Calculated properties

compound, space group, system, functional, remark, result
ZrPdAg, P4/nmm, "vanadium replacing Zr, 1 in 8", GGA-PBEsol, -, substitutional energy 1.08 eV
BaNbRhAs2, I-4m2, -, GGA-PBEsol, -, V/N 21.9 A^3/atom
MgPtPdAl, F-43m, -, GGA-PBEsol, -, formation energy from the elements -0.89 eV atom⁻¹
Hf5N4, I4/m, "(100) surface plane, 14.2 Å film", HSE, -, calculated band gap E_g 0.00 eV
SrMgAg, Fmmm, -, GGA-PBEsol, -, V/N 27.5 A^3/atom
Pt2Ni, I4/mmm, "(001) surface, 11.0 Å film", PBEsol+DMFT, -, largest persistent d-electron local moment in the paramagnet 0.398 Bohr magnetons; largest equal-time local magnetic moment of any d shell 1.081 Bohr magnetons; quasiparticle mass enhancement 1.437
In3Ga2Al3As8, Cm, "Ge replacing Al (site 1 of 3), 1 in 9", r²SCAN, doubtful, substitutional energy 1.91 eV
ordered WTe1.5Se1.5, P-1, -, r²SCAN, doubtful: it includes the strain energy of another functional's geometry, formation energy referenced to the Cmcm phases of WTe3 and WSe3 18.98 meV/atom
PtAgCu2, I4/mmm, -, EAM (force field), doubtful: it relaxed to a cell whose proportions differ from the given one's by over 8%, lowest optical-branch frequency at the BZ center (negative for an imaginary mode) 109.2 1/cm
Ge2Sb2SeTe4, Cm, "Pb replacing Sb (next to 2 Se and 4 Te), 1 in 8", DFT-LDA, doubtful: it includes the strain energy of another functional's geometry, substitutional energy -0.25 eV
Cu2PSe4, I-42m, "(101) surface plane, 4.8 Å film", HSE, -, calculated band gap E_g 0.00 eV
orthorhombic CaPbO3, -, "(001) surface plane, 8.5 Å film", MS0, -, E_vac − E_VBM 6.07 eV